Simulation summary

HISS gives Ti3Rh2Pt2 in C2/m a density of states within about 0.4 eV of the Fermi level of 0.464 states/eV per atom.

DFT (LDA) predicts that Ti2ZrMoSe8 in C2/m has a density of states within about 0.4 eV of the Fermi level of 0.560 states/eV per atom and a largest spin moment on one atom of 0.000 μB.

TPSS predicts that Sr2Pd3Ge in R-3m has a density of states within about 0.4 eV of the Fermi level of 0.430 states/eV per atom.

OFR2 gives La2RhNi8Al in Cmmm a density of states within about 0.4 eV of the Fermi level of 1.005 states/eV per atom.

DFT-PBEsol gives Zr2In in Cmcm a density of states within about 0.4 eV of the Fermi level of 1.014 states/eV per atom, a shear modulus (Hill average) of 50.92 GPa, a Young's modulus (Hill average) of 132.1 GPa, a Poisson's ratio (Hill average) of 0.297, a longitudinal speed of sound in a polycrystal of 4.812 km/s and a transverse speed of sound in a polycrystal of 2.587 km/s.

SOGGA predicts that Zr2NbVN4 in P1 has a density of states within about 0.4 eV of the Fermi level of 0.340 states/eV per atom.

DFT-PBEsol predicts that the neutral H(i) defect in cubic KCuF3 (cell size N_atoms = 40) has a density of states within about 0.4 eV of the Fermi level of 0.342 states/eV per atom.

DFT-PBEsol predicts that Ir2RhGa6 in P-3m1 has a density of states within about 0.4 eV of the Fermi level of 0.419 states/eV per atom.

DFT-PBEsol predicts that the Li(Mg) defect (site 2 of 4) in Mg6CuGa in Amm2 (1 out of 24) has a density of states within about 0.4 eV of the Fermi level of 0.335 states/eV per atom.

DFT-PBEsol gives Te substituting for P (site 1 of 3) in Zr2Co12P7 in P-6 (1 in 14) a density of states within about 0.4 eV of the Fermi level of 0.746 states/eV per atom, a net spin moment of the cell of 5.837 μB and a largest spin moment on one atom of 0.412 μB.

r²SCAN+rVV10 predicts that the neutral V(Cr) defect in MoCrC in P3m1 (cell size N_atoms = 27) has a density of states within about 0.4 eV of the Fermi level of 0.639 states/eV per atom.

DFT-r2SCAN predicts that the neutral V(Zr) defect (next to 3 C and 3 N) in Zr3NbC2N2 in R-3m (cell size N_atoms = 32) has a density of states within about 0.4 eV of the Fermi level of 0.266 states/eV per atom.

DFT-r2SCAN gives the In(Sc) defect in Sc4ZrN4 in I4/m (1 out of 16) a density of states within about 0.4 eV of the Fermi level of 0.345 states/eV per atom.

DFT-PBEsol gives the Fe(Si) defect in CsCl-type RuSi (1 out of 16) a density of states within about 0.4 eV of the Fermi level of 0.261 states/eV per atom, a spin polarisation near the Fermi level of -23.32 %, a net spin moment of the cell of 4.138 μB and a largest spin moment on one atom of 3.119 μB.

BEEF-vdW predicts that Nb6PtAg in Pm-3 has a density of states within about 0.4 eV of the Fermi level of 1.099 states/eV per atom.

HSE06+D3(BJ) predicts that the neutral V(Se) defect (site 3 of 3) in HfTaSe3Te in P3m1 (cell size N_atoms = 24) has a density of states within about 0.4 eV of the Fermi level of 0.298 states/eV per atom.

DFT-r2SCAN predicts that CaAuZn2Ge in I4mm has a density of states within about 0.4 eV of the Fermi level of 0.307 states/eV per atom.

r²SCAN+SOC predicts that the neutral Vac(In) defect in V3InC2 in P63/mmc (cell size N_atoms = 48) has a density of states within about 0.4 eV of the Fermi level of 0.613 states/eV per atom.

DFT-r2SCAN gives the neutral V(Pd) defect (next to 2 Ag and 10 Pd) in Pd7Ag in Fm-3m (cell size N_atoms = 32) a density of states within about 0.4 eV of the Fermi level of 1.322 states/eV per atom.

DFT-PBEsol predicts that Sr substituting for Ba (14-fold site) in Ba2Mg3Si4 in P-1 (1 in 8) has a density of states within about 0.4 eV of the Fermi level of 0.302 states/eV per atom.

DFT (LDA) predicts that Ge3Si2C in P3m1 has a density of states within about 0.4 eV of the Fermi level of 0.137 states/eV per atom.

DFT (LDA) gives ZrFe4Si2 in P42/mnm a density of states within about 0.4 eV of the Fermi level of 0.940 states/eV per atom, a spin polarisation near the Fermi level of 0.46 % and a largest spin moment on one atom of 0.987 μB.

TM gives Zr3Ti3GaSb2 in P-62m a density of states within about 0.4 eV of the Fermi level of 0.582 states/eV per atom.

WC predicts that the Au(Co) defect in CoPd3Si4 in Pm (1 out of 4) has a density of states within about 0.4 eV of the Fermi level of 0.285 states/eV per atom.

optB88-vdW gives La2Cu2O5 in Pbam a density of states within about 0.4 eV of the Fermi level of 0.241 states/eV per atom.

LDA (VWN) gives HfZrTi2As2 in Cmcm a density of states within about 0.4 eV of the Fermi level of 0.600 states/eV per atom.

DFT-r2SCAN gives the Ag(Pd) defect (14-fold site) in Pd3B in Pnma (Ag doping level: 4.17%) a density of states within about 0.4 eV of the Fermi level of 0.350 states/eV per atom.

optB88-vdW gives Y2Pt2Sn in P4/mbm a density of states within about 0.4 eV of the Fermi level of 0.507 states/eV per atom.

DFT-PBEsol predicts that Zr5AlC2 in P-6m2 has a density of states within about 0.4 eV of the Fermi level of 0.588 states/eV per atom.

DFT-PBEsol predicts that the Cu(Mn) defect in orthorhombic MnAl6 (1 out of 4) has a density of states within about 0.4 eV of the Fermi level of 0.360 states/eV per atom.

optB88-vdW predicts that the neutral V(Ba) defect in Ba2SrZn2Ga2 in R-3m (cell size N_atoms = 28) has a density of states within about 0.4 eV of the Fermi level of 0.745 states/eV per atom.

DFT-r2SCAN predicts that Ru5Si3 in P63/mcm has a density of states within about 0.4 eV of the Fermi level of 0.646 states/eV per atom.